At the PBE+U level, Mn2CrAs2O9 (Iba2) shows a net spin moment of 0.00 μ_B/atom.